Calculated properties

Nb₃In (P4/mmm, No. 123), Nb_{In}⁰, Nb-rich limit, 32-atom supercell
functional: GGA-PBEsol
ΔE_f: 0.34 eV

MgTaPd₆ (P4/mmm, No. 123), V_{Ta}⁰, 32-atom simulation cell, with respect to the elemental phases
functional: TM
remark: doubtful: it includes the strain energy of another functional's geometry
ΔE_f: 4.32 eV

Mg2Cd3Se3Te2 (Cm), neutral Te-on-Se antisite (site 3 of 3), 30-atom cell, from the pure elements
functional: r²SCAN
ΔE_f: 0.53 eV

NiAs-type MgSe (P63/mmc), neutral Se vacancy, 36-atom cell, Se-rich
functional: GGA-PBEsol
ΔE_f: 4.06 eV

Sr₂AuCu₃Sn₄ (P4̄m2, No. 115), V_{Sn}⁰ (site 1 of 3), 30-atom simulation cell, with respect to the elemental phases
functional: optPBE-vdW
remark: doubtful: it includes the strain energy of another functional's geometry
ΔE_f: 0.94 eV

ordered Ge₃.₅Si₁.₅C₂ (Cm, No. 8), Geᵢ⁰, 42-atom simulation cell, with respect to the elemental phases
functional: PET-OMat-S (machine-learned potential)
ΔE_f: 1.86 eV

ZrSnS₃Te (P3m1, No. 156), Liᵢ⁰, 24-atom simulation cell, with respect to the elemental phases
functional: OFR2
remark: doubtful: it includes the strain energy of another functional's geometry
ΔE_f: -1.55 eV

Zr₂TaGe₂ (P4/mbm, No. 127), V_{Ta}⁰, 40-atom simulation cell, with respect to the elemental phases
functional: r2SCAN+D3(BJ)
ΔE_f: 2.61 eV